Compound, Symmetry, Functional, Remark, Result
LaRhGa, C2/m, DFT (LDA), doubtful: it includes the strain energy of another functional's geometry, heat of formation -0.73 eV per atom
ScIn2N3 (scandium indium nitride), "P-3m1, no. 164", DFT (LDA), -, calculated band gap 1.14 eV
Hf4Al2CN, "P-3m1, no. 164", PET-MAD-S 1.6 (machine-learned potential), -, incompressibility 141 GPa
Cu2HgSiSe4, "I-42m, no. 121", PBEsol+D3, -, maximum zone-centre phonon frequency ω_max of the modelled cell 418.3 cm⁻¹